| crystal | symmetry | system | functional | remark | result |
|---|---|---|---|---|---|
| CaPdF6 | R-3 | holes | r2SCAN + spin-orbit coupling | The holes are so heavy that they may hop rather than move in bands, which the calculation assumes | thermoelectric power (TEP) at 600 K with doping of 1e+18 per cubic centimetre 872 μV K⁻¹; thermoelectric power (TEP) at 600 K with doping of 1e+19 per cubic centimetre 674 μV K⁻¹; thermoelectric power (TEP) at 600 K with doping of 1e+20 per cubic centimetre 475 μV K⁻¹; thermoelectric power (TEP) at 600 K with doping of 1e+21 per cubic centimetre 275 μV K⁻¹ |
| rhombohedral ordered CdTe0.25Se0.75 | R3m | electron transport | HSE06 + spin-orbit coupling | - | thermoelectric power (TEP) at 600 K with doping of 1e+18 per cubic centimetre -303 μV K⁻¹; thermoelectric power (TEP) at 600 K with doping of 1e+19 per cubic centimetre -132 μV K⁻¹ |
| orthorhombic Ag5VS4F2 | Amm2 | electron transport | HSE06 + spin-orbit coupling | - | thermoelectric power (TEP) at 600 K with doping of 1e+18 per cubic centimetre -632 μV K⁻¹; thermoelectric power (TEP) at 600 K with doping of 1e+19 per cubic centimetre -434 μV K⁻¹; thermoelectric power (TEP) at 600 K with doping of 1e+20 per cubic centimetre -242 μV K⁻¹; thermoelectric power (TEP) at 600 K with doping of 1e+21 per cubic centimetre -80 μV K⁻¹ |
| monoclinic PbGe(PO4)2 | C2/c | positive charge carriers (holes) | HSE06 + spin-orbit coupling | - | thermoelectric power (TEP) at 600 K with doping of 1e+18 per cubic centimetre 744 μV K⁻¹; thermoelectric power (TEP) at 600 K with doping of 1e+19 per cubic centimetre 546 μV K⁻¹; thermoelectric power (TEP) at 600 K with doping of 1e+20 per cubic centimetre 349 μV K⁻¹; thermoelectric power (TEP) at 600 K with doping of 1e+21 per cubic centimetre 160 μV K⁻¹ |
| rhombohedral titanium disulfide (TiS2) | R-3m | electron transport | HSE06 + spin-orbit coupling | - | thermoelectric power (TEP) at 600 K with doping of 1e+18 per cubic centimetre -507 μV K⁻¹; thermoelectric power (TEP) at 600 K with doping of 1e+19 per cubic centimetre -491 μV K⁻¹; thermoelectric power (TEP) at 600 K with doping of 1e+20 per cubic centimetre -298 μV K⁻¹; thermoelectric power (TEP) at 600 K with doping of 1e+21 per cubic centimetre -129 μV K⁻¹ |
| trigonal tungsten sulfoselenide (WSeS) | P-3m1 | positive charge carriers (holes) | HSE06 + spin-orbit coupling | - | thermoelectric power (TEP) at 600 K with doping of 1e+18 per cubic centimetre 539 μV K⁻¹; thermoelectric power (TEP) at 600 K with doping of 1e+19 per cubic centimetre 342 μV K⁻¹; thermoelectric power (TEP) at 600 K with doping of 1e+20 per cubic centimetre 156 μV K⁻¹; thermoelectric power (TEP) at 600 K with doping of 1e+21 per cubic centimetre 48 μV K⁻¹ |
| rhombohedral Ba2LaTaO6 | R-3 | positive charge carriers (holes) | r2SCAN + spin-orbit coupling | - | thermoelectric power (TEP) at 600 K with doping of 1e+18 per cubic centimetre 851 μV K⁻¹; thermoelectric power (TEP) at 600 K with doping of 1e+19 per cubic centimetre 653 μV K⁻¹; thermoelectric power (TEP) at 600 K with doping of 1e+20 per cubic centimetre 454 μV K⁻¹; thermoelectric power (TEP) at 600 K with doping of 1e+21 per cubic centimetre 258 μV K⁻¹ |
| ZnSe | Fm-3m | holes | r2SCAN + spin-orbit coupling | The undoped crystal's own electrons and holes change the coefficient by 10 μV/K or more up to 10²¹ per cm³ at 300 K, up to 10²¹ at 600 K and up to 10²¹ at 900 K, and the second set's often at heavier doping and lower temperature too. Those values hang on the overlap, and on giving electrons and holes the same relaxation time. r2SCAN can close a real gap. HSE06 gives these bands no gap | thermoelectric power (TEP) at 600 K with doping of 1e+18 per cubic centimetre 48 μV K⁻¹; thermoelectric power (TEP) at 600 K with doping of 1e+19 per cubic centimetre 49 μV K⁻¹; thermoelectric power (TEP) at 600 K with doping of 1e+20 per cubic centimetre 52 μV K⁻¹; thermoelectric power (TEP) at 600 K with doping of 1e+21 per cubic centimetre 68 μV K⁻¹ |
| melilite-type Ba2MgGe2O7 | - | electron transport | HSE06 + spin-orbit coupling | - | thermoelectric power (TEP) at 600 K with doping of 1e+18 per cubic centimetre -469 μV K⁻¹; thermoelectric power (TEP) at 600 K with doping of 1e+19 per cubic centimetre -275 μV K⁻¹; thermoelectric power (TEP) at 600 K with doping of 1e+20 per cubic centimetre -108 μV K⁻¹ |
| MgCdTe2 | Pmc21 | electrons | HSE06 + spin-orbit coupling | - | thermoelectric power (TEP) at 600 K with doping of 1e+18 per cubic centimetre -347 μV K⁻¹; thermoelectric power (TEP) at 600 K with doping of 1e+19 per cubic centimetre -164 μV K⁻¹; thermoelectric power (TEP) at 600 K with doping of 1e+20 per cubic centimetre -53 μV K⁻¹ |
| orthorhombic LaAuO3 | Pbcm | electron transport | r2SCAN + spin-orbit coupling | - | thermoelectric power (TEP) at 600 K with doping of 1e+18 per cubic centimetre -760 μV K⁻¹; thermoelectric power (TEP) at 600 K with doping of 1e+19 per cubic centimetre -562 μV K⁻¹; thermoelectric power (TEP) at 600 K with doping of 1e+20 per cubic centimetre -364 μV K⁻¹; thermoelectric power (TEP) at 600 K with doping of 1e+21 per cubic centimetre -176 μV K⁻¹ |
| Ba5Bi2O2 | P4/mmm | electrons | HSE06 + spin-orbit coupling | - | thermoelectric power (TEP) at 600 K with doping of 1e+18 per cubic centimetre -73 μV K⁻¹; thermoelectric power (TEP) at 600 K with doping of 1e+19 per cubic centimetre -206 μV K⁻¹; thermoelectric power (TEP) at 600 K with doping of 1e+20 per cubic centimetre -84 μV K⁻¹ |
| orthorhombic CuInSeS | I212121 | positive charge carriers (holes) | r2SCAN + spin-orbit coupling | The undoped crystal's own electrons and holes change the coefficient by 10 μV/K or more up to 10¹⁸ per cm³ at 300 K, up to 10¹⁹ at 600 K and up to 10²⁰ at 900 K, and the second set's often at heavier doping and lower temperature too. Those values, of which some even have their sign reversed, hang on the gap, and on giving electrons and holes the same relaxation time. r2SCAN usually makes a gap too narrow. HSE06 gives these bands a gap of 0.97 eV | thermoelectric power (TEP) at 600 K with doping of 1e+18 per cubic centimetre -104 μV K⁻¹; thermoelectric power (TEP) at 600 K with doping of 1e+19 per cubic centimetre 236 μV K⁻¹; thermoelectric power (TEP) at 600 K with doping of 1e+20 per cubic centimetre 298 μV K⁻¹; thermoelectric power (TEP) at 600 K with doping of 1e+21 per cubic centimetre 131 μV K⁻¹ |
| rhombohedral CaGeF6 | R-3 | electron transport | r2SCAN + spin-orbit coupling | - | thermoelectric power (TEP) at 600 K with doping of 1e+18 per cubic centimetre -534 μV K⁻¹; thermoelectric power (TEP) at 600 K with doping of 1e+19 per cubic centimetre -338 μV K⁻¹; thermoelectric power (TEP) at 600 K with doping of 1e+20 per cubic centimetre -156 μV K⁻¹; thermoelectric power (TEP) at 600 K with doping of 1e+21 per cubic centimetre -42 μV K⁻¹ |
| hexagonal SmCuPb | P63mc | electron transport | DFT-HSE06 | - | thermoelectric power (TEP) at 600 K with doping of 1e+18 per cubic centimetre -22 μV K⁻¹; thermoelectric power (TEP) at 600 K with doping of 1e+19 per cubic centimetre -22 μV K⁻¹; thermoelectric power (TEP) at 600 K with doping of 1e+20 per cubic centimetre -24 μV K⁻¹; thermoelectric power (TEP) at 600 K with doping of 1e+21 per cubic centimetre -27 μV K⁻¹ |
| Mg(ClO3)2·2H2O | P21/c | electrons | HSE06 + spin-orbit coupling | - | thermoelectric power (TEP) at 600 K with doping of 1e+18 per cubic centimetre -763 μV K⁻¹; thermoelectric power (TEP) at 600 K with doping of 1e+19 per cubic centimetre -564 μV K⁻¹; thermoelectric power (TEP) at 600 K with doping of 1e+20 per cubic centimetre -368 μV K⁻¹; thermoelectric power (TEP) at 600 K with doping of 1e+21 per cubic centimetre -184 μV K⁻¹ |
| hexagonal Al5C3N | P63/mmc | electron transport | r2SCAN + spin-orbit coupling | - | thermoelectric power (TEP) at 600 K with doping of 1e+18 per cubic centimetre -570 μV K⁻¹; thermoelectric power (TEP) at 600 K with doping of 1e+19 per cubic centimetre -373 μV K⁻¹; thermoelectric power (TEP) at 600 K with doping of 1e+20 per cubic centimetre -188 μV K⁻¹; thermoelectric power (TEP) at 600 K with doping of 1e+21 per cubic centimetre -54 μV K⁻¹ |
| Ba3TeS2 | P-3m1 | holes | r2SCAN + spin-orbit coupling | - | thermoelectric power (TEP) at 600 K with doping of 1e+18 per cubic centimetre 579 μV K⁻¹; thermoelectric power (TEP) at 600 K with doping of 1e+19 per cubic centimetre 382 μV K⁻¹; thermoelectric power (TEP) at 600 K with doping of 1e+20 per cubic centimetre 195 μV K⁻¹; thermoelectric power (TEP) at 600 K with doping of 1e+21 per cubic centimetre 80 μV K⁻¹ |
| rhombohedral La2CoAlO6 | R-3 | positive charge carriers (holes) | r2SCAN+U + spin-orbit coupling | - | thermoelectric power (TEP) at 600 K with doping of 1e+18 per cubic centimetre 869 μV K⁻¹; thermoelectric power (TEP) at 600 K with doping of 1e+19 per cubic centimetre 671 μV K⁻¹; thermoelectric power (TEP) at 600 K with doping of 1e+20 per cubic centimetre 472 μV K⁻¹; thermoelectric power (TEP) at 600 K with doping of 1e+21 per cubic centimetre 276 μV K⁻¹ |
| Sr2Bi2O2Se3 | C2/m | electrons | HSE06 + spin-orbit coupling | - | thermoelectric power (TEP) at 600 K with doping of 1e+18 per cubic centimetre -624 μV K⁻¹; thermoelectric power (TEP) at 600 K with doping of 1e+19 per cubic centimetre -426 μV K⁻¹; thermoelectric power (TEP) at 600 K with doping of 1e+20 per cubic centimetre -230 μV K⁻¹; thermoelectric power (TEP) at 600 K with doping of 1e+21 per cubic centimetre -61 μV K⁻¹ |
| alpha-tellurium dioxide | - | positive charge carriers (holes) | HSE06 + spin-orbit coupling | - | thermoelectric power (TEP) at 600 K with doping of 1e+18 per cubic centimetre 788 μV K⁻¹; thermoelectric power (TEP) at 600 K with doping of 1e+19 per cubic centimetre 589 μV K⁻¹; thermoelectric power (TEP) at 600 K with doping of 1e+20 per cubic centimetre 391 μV K⁻¹; thermoelectric power (TEP) at 600 K with doping of 1e+21 per cubic centimetre 195 μV K⁻¹ |
| rhombohedral Ba2CdB6O12 | R-3 | electron transport | HSE06 + spin-orbit coupling | - | thermoelectric power (TEP) at 600 K with doping of 1e+18 per cubic centimetre -507 μV K⁻¹; thermoelectric power (TEP) at 600 K with doping of 1e+19 per cubic centimetre -311 μV K⁻¹; thermoelectric power (TEP) at 600 K with doping of 1e+20 per cubic centimetre -134 μV K⁻¹ |
| D022 niobium trialuminide | - | positive charge carriers (holes) | HSE06 + spin-orbit coupling | - | thermoelectric power (TEP) at 600 K with doping of 1e+18 per cubic centimetre 8 μV K⁻¹; thermoelectric power (TEP) at 600 K with doping of 1e+19 per cubic centimetre 8 μV K⁻¹; thermoelectric power (TEP) at 600 K with doping of 1e+20 per cubic centimetre 11 μV K⁻¹; thermoelectric power (TEP) at 600 K with doping of 1e+21 per cubic centimetre 43 μV K⁻¹ |
| rhombohedral Bi2SeS2 | R-3m | positive charge carriers (holes) | HSE06 + spin-orbit coupling | - | thermoelectric power (TEP) at 600 K with doping of 1e+18 per cubic centimetre 657 μV K⁻¹; thermoelectric power (TEP) at 600 K with doping of 1e+19 per cubic centimetre 507 μV K⁻¹; thermoelectric power (TEP) at 600 K with doping of 1e+20 per cubic centimetre 314 μV K⁻¹; thermoelectric power (TEP) at 600 K with doping of 1e+21 per cubic centimetre 139 μV K⁻¹ |
| trigonal ordered Ba1.5Ca0.5GeO3 | P-3m1 | electron transport | r2SCAN + spin-orbit coupling | - | thermoelectric power (TEP) at 600 K with doping of 1e+18 per cubic centimetre -710 μV K⁻¹; thermoelectric power (TEP) at 600 K with doping of 1e+19 per cubic centimetre -512 μV K⁻¹; thermoelectric power (TEP) at 600 K with doping of 1e+20 per cubic centimetre -317 μV K⁻¹; thermoelectric power (TEP) at 600 K with doping of 1e+21 per cubic centimetre -141 μV K⁻¹ |
| monoclinic BaNi2S4 | P21/m | electron transport | r2SCAN + spin-orbit coupling | The undoped crystal's own electrons and holes change the coefficient by 10 μV/K or more up to 10¹⁸ per cm³ at 600 K and up to 10¹⁹ at 900 K, and the second set's often at heavier doping and lower temperature too. Those values hang on the gap, and on giving electrons and holes the same relaxation time. r2SCAN usually makes a gap too narrow. HSE06 gives these bands a gap of 1.95 eV | thermoelectric power (TEP) at 600 K with doping of 1e+18 per cubic centimetre -650 μV K⁻¹; thermoelectric power (TEP) at 600 K with doping of 1e+19 per cubic centimetre -485 μV K⁻¹; thermoelectric power (TEP) at 600 K with doping of 1e+20 per cubic centimetre -289 μV K⁻¹; thermoelectric power (TEP) at 600 K with doping of 1e+21 per cubic centimetre -104 μV K⁻¹ |
| monoclinic Zn2InAsO6 | C2/c | electron transport | HSE06 + spin-orbit coupling | - | thermoelectric power (TEP) at 600 K with doping of 1e+18 per cubic centimetre -411 μV K⁻¹; thermoelectric power (TEP) at 600 K with doping of 1e+19 per cubic centimetre -220 μV K⁻¹; thermoelectric power (TEP) at 600 K with doping of 1e+20 per cubic centimetre -74 μV K⁻¹ |
| trigonal Sr2CaS3 | P-3m1 | positive charge carriers (holes) | HSE06 + spin-orbit coupling | - | thermoelectric power (TEP) at 600 K with doping of 1e+18 per cubic centimetre 639 μV K⁻¹; thermoelectric power (TEP) at 600 K with doping of 1e+19 per cubic centimetre 442 μV K⁻¹; thermoelectric power (TEP) at 600 K with doping of 1e+20 per cubic centimetre 253 μV K⁻¹; thermoelectric power (TEP) at 600 K with doping of 1e+21 per cubic centimetre 101 μV K⁻¹ |
| trigonal K2PtC2 | P-3m1 | positive charge carriers (holes) | r2SCAN + spin-orbit coupling | The undoped crystal's own electrons and holes change the coefficient by 10 μV/K or more up to 10¹⁸ per cm³ at 600 K and up to 10¹⁹ at 900 K, and the second set's often at heavier doping and lower temperature too. Those values hang on the gap, and on giving electrons and holes the same relaxation time. r2SCAN usually makes a gap too narrow. HSE06 gives these bands a gap of 1.32 eV | thermoelectric power (TEP) at 600 K with doping of 1e+18 per cubic centimetre 700 μV K⁻¹; thermoelectric power (TEP) at 600 K with doping of 1e+19 per cubic centimetre 526 μV K⁻¹; thermoelectric power (TEP) at 600 K with doping of 1e+20 per cubic centimetre 327 μV K⁻¹; thermoelectric power (TEP) at 600 K with doping of 1e+21 per cubic centimetre 119 μV K⁻¹ |
| rhombohedral GaRhF6 | R-3 | positive charge carriers (holes) | r2SCAN + spin-orbit coupling | The holes are so heavy that they may hop rather than move in bands, which the calculation assumes | thermoelectric power (TEP) at 600 K with doping of 1e+18 per cubic centimetre 867 μV K⁻¹; thermoelectric power (TEP) at 600 K with doping of 1e+19 per cubic centimetre 668 μV K⁻¹; thermoelectric power (TEP) at 600 K with doping of 1e+20 per cubic centimetre 470 μV K⁻¹; thermoelectric power (TEP) at 600 K with doping of 1e+21 per cubic centimetre 269 μV K⁻¹ |
| monoclinic Ag2PdP2O7 | C2/c | electron transport | HSE06 + spin-orbit coupling | - | thermoelectric power (TEP) at 600 K with doping of 1e+18 per cubic centimetre -715 μV K⁻¹; thermoelectric power (TEP) at 600 K with doping of 1e+19 per cubic centimetre -517 μV K⁻¹; thermoelectric power (TEP) at 600 K with doping of 1e+20 per cubic centimetre -319 μV K⁻¹; thermoelectric power (TEP) at 600 K with doping of 1e+21 per cubic centimetre -126 μV K⁻¹ |
| hexagonal Sr3GaN3 | P63/m | electron transport | HSE06 + spin-orbit coupling | - | thermoelectric power (TEP) at 600 K with doping of 1e+18 per cubic centimetre -411 μV K⁻¹; thermoelectric power (TEP) at 600 K with doping of 1e+19 per cubic centimetre -220 μV K⁻¹; thermoelectric power (TEP) at 600 K with doping of 1e+20 per cubic centimetre -75 μV K⁻¹ |